HSE06 + spin-orbit coupling run on SrB₂H₈ [Pbcn], negative charge carriers (e⁻) finished: highest power factor over relaxation time (with a coefficient of at least 100 microvolt per K, 300 K) = 9.5 ×10¹⁰ W/(m K² s)
HSE06 + spin-orbit coupling run on AlMg₂BiO₆ [R3], valence-band holes finished: highest power factor over relaxation time (300 K) = 22 ×10¹⁰ W/(m K² s), highest power factor over relaxation time (600 K) = 40 ×10¹⁰ W/(m K² s), highest power factor over relaxation time (900 K) = 44 ×10¹⁰ W/(m K² s)
HSE06 + spin-orbit coupling run on Sc₂Ba₃TeO₉ [P6₃mc], negative charge carriers (e⁻) finished: highest power factor over relaxation time (300 K) = 3.6 ×10¹⁰ W/(m K² s), highest power factor over relaxation time (600 K) = 7.7 ×10¹⁰ W/(m K² s), highest power factor over relaxation time (900 K) = 10 ×10¹⁰ W/(m K² s)
r²SCAN + spin-orbit coupling run on CuBa₂O₂Br [R3̄m], valence-band holes (remark: The holes are so heavy that they may hop rather than move in bands, which the calculation assumes) finished: highest power factor over relaxation time (300 K) = 11 ×10¹⁰ W/(m K² s), highest power factor over relaxation time (600 K) = 13 ×10¹⁰ W/(m K² s), highest power factor over relaxation time (900 K) = 12 ×10¹⁰ W/(m K² s)
HSE06 + spin-orbit coupling run on Be₂Si₂As₃P [C2], negative charge carriers (e⁻) finished: highest power factor over relaxation time (300 K) = 8.0 ×10¹⁰ W/(m K² s), highest power factor over relaxation time (600 K) = 28 ×10¹⁰ W/(m K² s), highest power factor over relaxation time (900 K) = 57 ×10¹⁰ W/(m K² s)
HSE06 + spin-orbit coupling run on KCl, valence-band holes finished: highest power factor over relaxation time (300 K) = 13 ×10¹⁰ W/(m K² s), highest power factor over relaxation time (600 K) = 32 ×10¹⁰ W/(m K² s), highest power factor over relaxation time (900 K) = 40 ×10¹⁰ W/(m K² s)
r²SCAN + spin-orbit coupling run on Ba₂SiP₂ [P2₁/c], valence-band holes (remark: The undoped crystal's own electrons and holes change the coefficient by 10 μV/K or more up to 10¹⁸ per cm³ at 600 K and up to 10¹⁹ at 900 K, and the second set's often at heavier doping and lower temperature too. Those values, of which some even have their sign reversed, hang on the gap, and on giving electrons and holes the same relaxation time. r2SCAN usually makes a gap too narrow. HSE06 gives these bands a gap of 0.80 eV) finished: highest power factor over relaxation time (300 K) = 4.3 ×10¹⁰ W/(m K² s), highest power factor over relaxation time (600 K) = 11 ×10¹⁰ W/(m K² s), highest power factor over relaxation time (900 K) = 16 ×10¹⁰ W/(m K² s)
r²SCAN + spin-orbit coupling run on TaHfLaO₆ [P3̄1c], negative charge carriers (e⁻) finished: highest power factor over relaxation time (300 K) = 15 ×10¹⁰ W/(m K² s), highest power factor over relaxation time (600 K) = 20 ×10¹⁰ W/(m K² s), highest power factor over relaxation time (900 K) = 19 ×10¹⁰ W/(m K² s)
r²SCAN + spin-orbit coupling run on BiLa₃O₇ [Cmcm], negative charge carriers (e⁻) finished: highest power factor over relaxation time (300 K) = 3.6 ×10¹⁰ W/(m K² s), highest power factor over relaxation time (600 K) = 9.2 ×10¹⁰ W/(m K² s), highest power factor over relaxation time (900 K) = 15 ×10¹⁰ W/(m K² s)
HSE06 + spin-orbit coupling run on GaHg₂AgS₄ [I4̄2m], negative charge carriers (e⁻) finished: highest power factor over relaxation time (300 K) = 1.4 ×10¹⁰ W/(m K² s), highest power factor over relaxation time (600 K) = 3.9 ×10¹⁰ W/(m K² s), highest power factor over relaxation time (900 K) = 7.0 ×10¹⁰ W/(m K² s)
HSE06 + spin-orbit coupling run on SrBa₄O₅ [I4/m], valence-band holes finished: highest power factor over relaxation time (with a coefficient of at least 100 microvolt per K, 300 K) = 20 ×10¹⁰ W/(m K² s)
HSE06 + spin-orbit coupling run on Sc₂GeTe₄ [C2/m], valence-band holes finished: highest power factor over relaxation time (with a coefficient of at least 100 microvolt per K, 300 K) = 5.4 ×10¹⁰ W/(m K² s), highest power factor over relaxation time (with a coefficient of at least 100 microvolt per K, 600 K) = 20 ×10¹⁰ W/(m K² s)